First-principles data

Calculations on a two-dimensional structure of Br2 Co1 O2 Ti1 (+1% uniaxial strain in its plane, at right angles to a shortest lattice vector) with LDA yield an electronic density of states near the Fermi level (within about 0.2 eV) of 0.611 states/eV per atom, a spin polarisation near the Fermi level of -87.00 % and a maximum atom-resolved spin moment of 2.386 μB.
With SevenNet-l3i5 (machine-learned potential), we obtain for Nb3 Se8 Ta1 (P2/m, monoclinic) (+1.5% biaxial strain in the (100) plane) a strain energy Es of 3.756 meV/atom and a mean in-plane stress σ∥ (positive = tensile) of 1.740 GPa.
With PBE, we obtain for Si2 Sn1 (P1, triclinic) (on the lattice of GeSi2) an electronic density of states near the Fermi level (within about 0.4 eV) of 0.085 states/eV per atom.
With PBE, we obtain for C5 Si4 Sn1 (R3m, rhombohedral) (-0.5% biaxial strain in the (0001) plane) an atomic volume of 11.5 Å³/atom.